When a neutral Mn-site vacancy (V$_{Mn}$) in cubic MnCo$_{4}$In (F-43m) (24 atoms per supercell, pure elements as reference) is calculated with DFT-HSE06 (remark: doubtful: it includes the strain energy of another functional's geometry), the energy of formation is 2.02 eV.